With DD-PBE0 on HSE06 geometries, we obtain for the Sn–vacancy complex (SnC–VC) in carbon in #227 (charge -1, spin 1/2, about C2h symmetry, nucleus: C with 3 C at 1.51 to 1.52 Å and 1 Sn at 2.09 Å, with the most spin, mean of 4 alike) a ¹³C isotropic hyperfine parameter a_iso of 64.7 MHz, a ¹³C anisotropic hyperfine parameter b (A∥ = a + 2b) of 22.3 MHz and a net spin within the atom's Voronoi cell of 0.188 electrons.
Calculations on an O atom (bonded to 3 In and 1 Zn; 3.25 Å from the defect) at an O vacancy holding one H (charge -1; as H on metal; the missing O was bonded to 2 In and 2 Zn; nearest metals Zn at 2.1 Å, Zn at 2.2 Å, In at 2.5 Å, In at 2.5 Å and In at 3.2 Å) in amorphous In-Zn-O with In:Zn = 2:1 with r2SCAN meta-GGA (remark: such values missed their lab check; a learned potential made the glass; the structure isn't a minimum in HSE06; it may ionize in a larger cell; metals trap two of the electrons, and in HSE06 such forms are almost never as stable as charge +1; includes a lasting rearrangement of the glass) yield a C_Q (e²qQ/h) of ¹⁷O of 1.97 MHz and an electric-field-gradient (EFG) asymmetry η of 0.53.
Calculations on a gain peak (mostly the antisymmetric C-H stretch of CH3 bonded to Si) in the infrared difference spectrum (after less before, reacting groups only, field normal to the surface, 20 cm-1 line width) of the step SiMe3(NMe2) → SiMe3* + NMe2* on bare InAs(110) (1.6 nm² cell) with r²SCAN+rVV10 (remark: the product may have lower forms) yield a harm. freq. of 3079 cm⁻¹.
With HSE06 on r²SCAN+rVV10 geometries, we obtain for polar orthorhombic Hf₀.₅Zr₀.₅O₂ (space group Pca2₁) ((101) thin film, in-plane biaxial strain -3%, one Hf₁₆Zr₁₆O₆₄ quasirandom supercell, homogeneous ferroelectric switching along the polar/spacer layer-exchange path) a theoretical bandgap (at the transition state) of 5.89 eV.
Calculations on a Si atom (bonded to 2 O at 1.58 to 1.64 Å and 2 N at 1.74 to 1.77 Å; bonded to the added O; 2.0 Å into the amorphous Si4O5N2 from the interface) at a Si dangling bond (backed by two N and one O) with added O (charge -1; 2.7 Å into the amorphous Si4O5N2 from the interface) in a stack of Si₄O₅N₂ on (001)-oriented Si with r²SCAN ΔSCF on HSE06 geometries (remark: atoms' shifts narrowly missed their lab check; one small model of the interface; the frozen core made Si's shifts 12% too large in test molecules) yield a Si 2p core-level shift relative to the same atom in the defect-free structure of -0.43 eV.
With LAK ΔSCF on r²SCAN geometries, we obtain for a Zn atom (neighbours O at 1.98, 2.02, 2.08, 2.14 and 2.17 Å; nearest metal In at 2.89 Å) in amorphous In-Ga-Zn oxide (In:Ga:Zn = 3:1:1) (defect-free, quenched sample 7) (remark: not checked against measurements; a learned potential made the glass) a Zn 2p XPS binding energy shift vs. the mean over Zn atoms in the defect-free film of 0.01 eV.
With harmonic transition-state theory on optB88-vdW//rev-vdW-DF2, we obtain for the reaction SiHCl3* → SiHCl2* + Cl* on Si-terminated tetragonal MoSi2(112) precovered with 16.9 Si per nm² (1.24 nm² cell) (remark: the same calculation in rev-vdW-DF2 missed its lab check on clean surfaces' barriers; the surface itself rearranges; the layer rearranges into a lower form than its reference; the layer has a lower arrangement that the search missed; counts from the reactant's rearranged layer; the top may be too high, as its layer is in a higher form than the reactant's) a log10 k_fwd (s⁻¹) at 200 °C of 5.6, a log10 k_fwd (s⁻¹) at 300 °C of 6.7 and a log10 k_fwd (s⁻¹) at 400 °C of 7.5.
With r²SCAN+rVV10//rev-vdW-DF2, we obtain for the reaction Hf(N(CH3)2)CpN* → HfCpN* + N(CH3)2* on Hf/N-terminated HfN(100) (remark: this method puts whole depositions too far uphill) a surface reaction energy ΔE, each adsorbate in its own cell of 0.91 eV.